DFT results

* PbMg8Hf7F48 (Fm-3m): r²SCAN magnetic moment 0.00 Bohr magnetons per atom
* monoclinic Nb2Mo3O14 (C2, no. 5): HSE magnetic moment 0.00 Bohr magnetons per atom
* rhombohedral KErS2 (R-3m, no. 166), (10-14) slab: r²SCAN surface formation energy 0.45 J/m^2
* tetragonal Ga2MoO6 (P42/mnm, no. 136): the study of doping limits (r2SCAN, against HSE06's band edges) n-type dopability limit below the conduction-band minimum (CBM) -0.47 eV, p-type doping limit relative to the valence band maximum 1.85 eV, min(n-type doping limit below CBM, p-type doping limit above VBM) -0.47 eV
* orthorhombic CuReO4 (Pnma, no. 62), (120) slab: r2SCAN+U+rVV10 surface formation energy 0.43 J/m^2
* rhombohedral Ca2Ta5C6 (R-3m, no. 166): r²SCAN ΔEf -0.50 eV/atom
* trigonal Ga5Al(BO3)6 (P-3, no. 147): r²SCAN magnetic moment 0.00 Bohr magnetons per atom
* hexagonal TaPd3 (P63/mmc, no. 194): r²SCAN ρ 13.64 g/cc, energy above the convex hull of competing phases 39 meV per atom, cohesive energy 5.51 eV/atom, density of states at the Fermi energy 0.50 per eV per atom